* InNbO4 (indium niobate) (space group #13), (0 0 1) surface plane, d_slab = 10.3 Å: optB86b-vdW (remark: doubtful: it includes the strain energy of another functional's geometry) specific surface energy 1.45 J m-2
* Nb1 W2(1 0 0) slab (space group #65), d_slab = 4.8 Å: r2SCAN mean distance to the closest neighbouring atom 2.559 angstrom, z_max − z_min of the slab's atomic positions 3.245 angstrom, separation of the closest pair of atoms 2.484 angstrom
* L12 MnNi3 (space group #221), Fe_Ni, substituted fraction x = 1/24: r2SCAN lattice parameter a 3.557 angstrom, ⟨dNN⟩ (dopant site, 12-fold coordination) 2.531 angstrom, lattice volume change on a per-atom basis 0.745 %
* NpS (space group Pm-3m), neutral S vacancy, 32-atom cell, Np-rich: SevenNet-l3i5 (machine-learned potential) formation energy 0.88 eV
* Y2CoInGa (space group Cm): PBEsol DOS within ~0.4 eV of EF 0.751 states/eV per atom
* Ge1 Ta1 Y1(1 0 0) slab (space group #129), d_slab = 6.0 Å: LDA DOS within ~0.2 eV of EF 1.222 states/eV per atom
* Ga7 Pd1 Y2 (space group #21): r2SCAN DOS within ~0.4 eV of EF 0.285 states/eV per atom
* K2SiAs2 (space group Ibam): DD-RSH-CAM calculated energy gap 1.96 eV